Calculated properties

Calculations on the recoil ejection of CuCl from the surface of copper (111) (clean starting surface, added chlorine coverage 6.1 nm⁻²) (kick along the outward normal to the group CuCl as a whole with ligands that it shared with its neighbours, which has 9 Cu-Cu and 2 Cl-Cu bonds to the surface and whose Cu lies 1.86 Å below the highest atom, 0.66 nm² cell at 0 K) with r²SCAN molecular dynamics (remark: not checked against measurements) yield an outward kinetic energy left to the CuCl once it has escaped (estimated after a recoil of 6.766 eV) of 0.38 eV and an outward kinetic energy left to the CuCl once it has escaped (estimated after a recoil of 6.933 eV) of 0.91 eV.